Rb$_4$F$_3$Br [Pmmm] by PBEsol0 -> calculated smallest direct gap 6.348 eV
O1-NiO2 [P-3m1], started as P-3m1 by rev-vdW-DF2 -> VRH shear modulus G 45.19 GPa, Young's modulus (Voigt–Reuss–Hill average) 112.4 GPa, elastic stiffness constant C$_{11}$ 343.0 GPa, elastic stiffness constant C$_{12}$ 84.98 GPa, elastic stiffness constant C$_{13}$ 21.22 GPa